Formula	Space group	Method	Result
K3Ba2PuO6	C2/m	r²SCAN+U	electrons per atom (filled shells, Pu 5f) 4.6; band centre from the valence band top (filled shells, Pu 5f) -1.55 eV; electrons per atom (filled shells, O 2p) 5.1; band centre from the valence band top (filled shells, O 2p) -1.76 eV
InAlSb2	R3m	r²SCAN+rVV10	electrons per atom (filled shells, Sb 5p) 3.6; band centre from the valence band top (filled shells, Sb 5p) -2.68 eV
Sr3Ca12Ag	P4/mmm	r2SCAN	electrons per atom (filled shells, Ag 4d) 9.9; band centre from the Fermi level (filled shells, Ag 4d) -4.38 eV
Ca2YbRuO6	P2_1/c	r2SCAN	electrons per atom (filled shells, Yb 5d) 1.3; band centre from the valence band top (filled shells, Yb 5d) -3.34 eV; electrons per atom (filled shells, Yb 4f) 13.1; band centre from the valence band top (filled shells, Yb 4f) -1.49 eV; electrons per atom (filled shells, Ru 4d) 5.5; band centre from the valence band top (filled shells, Ru 4d) -4.32 eV
KZnSeF	P63mc	r2SCAN	electrons per atom (filled shells, K 3p) 6.0; band centre from the valence band top (filled shells, K 3p) -12.58 eV; electrons per atom (filled shells, Zn 3d) 10; band centre from the valence band top (filled shells, Zn 3d) -5.87 eV; electrons per atom (filled shells, Se 4p) 5.2; band centre from the valence band top (filled shells, Se 4p) -1.65 eV
TiTaPd6	P4/mmm	r2SCAN	electrons per atom (filled shells, Ti 3d) 2.7; band centre from the Fermi level (filled shells, Ti 3d) -2.69 eV; electrons per atom (filled shells, Ta 5d) 3.7; band centre from the Fermi level (filled shells, Ta 5d) -3.96 eV; electrons per atom (filled shells, Pd 4d) 9.2; band centre from the Fermi level (filled shells, Pd 4d) -4.05 eV
LaCoNiSi2	I-4m2	r2SCAN	electrons per atom (filled shells, La 5d) 2.4; band centre from the Fermi level (filled shells, La 5d) -2.80 eV; electrons per atom (filled shells, La 4f) 0.2; band centre from the Fermi level (filled shells, La 4f) -2.07 eV; electrons per atom (filled shells, Co 3d) 7.9; band centre from the Fermi level (filled shells, Co 3d) -2.15 eV
AgZn3	Pmmn	r2SCAN	electrons per atom (filled shells, Ag 4d) 9.8; band centre from the Fermi level (filled shells, Ag 4d) -5.65 eV; electrons per atom (filled shells, Zn 3d) 10; band centre from the Fermi level (filled shells, Zn 3d) -7.94 eV
SiSe2	P-4m2	r²SCAN+rVV10	electrons per atom (filled shells, Si 3p) 2.3; electrons per atom (filled shells, Se 4p) 4.4; band centre from the valence band top (filled shells, Se 4p) -3.16 eV
olivine-type LiMgAsO4	-	r2SCAN	electrons per atom (filled shells, As 4s) 0.5; band centre from the valence band top (filled shells, As 4s) -7.92 eV; electrons per atom (filled shells, As 4p) 1.2; band centre from the valence band top (filled shells, As 4p) -4.44 eV; electrons per atom (filled shells, O 2p) 5.1; band centre from the valence band top (filled shells, O 2p) -2.13 eV
RaSr2P2	P-3m1	r²SCAN+rVV10	electrons per atom (filled shells, P 3p) 5.0; band centre from the valence band top (filled shells, P 3p) -0.61 eV
MgCuIn2	Cmcm	r2SCAN	electrons per atom (filled shells, Cu 3d) 9.7; band centre from the Fermi level (filled shells, Cu 3d) -3.59 eV; electrons per atom (filled shells, In 5s) 1.2; band centre from the Fermi level (filled shells, In 5s) -5.95 eV; electrons per atom (filled shells, In 5p) 2.6; band centre from the Fermi level (filled shells, In 5p) -3.43 eV